Computed values

Within RPBE//r²SCAN+rVV10, the reaction Hf(NMe2)4 → Hf(NMe2)3* + NMe2* (dissociative adsorption) on W(110)-(2×1)-O surface (0.5 ML, threefold hollow sites) (1.13 nm² simulation cell) (remark: r2SCAN+rVV10 missed its lab check on barriers; a higher saddle may lie on the way; a lower path may exist; crowded by its periodic images; the saddle covers only a later part of the step; the saddle covers only part of the step) is found to have a reverse activation energy of 0.07 eV.